bare Mo(100), recoil ejection of Mo from the surface, kick along the outward normal to the Mo atom, which has 9 Mo-Mo bonds to the surface and is outermost, 0.79 nm² cell at 0 K / r2SCAN molecular dynamics (remark: not checked against measurements) / outward kinetic energy left to the Mo once it has escaped (estimated after a recoil of 6.766 eV): 0.20 eV / outward kinetic energy left to the Mo once it has escaped (estimated after a recoil of 9.226 eV): 2.72 eV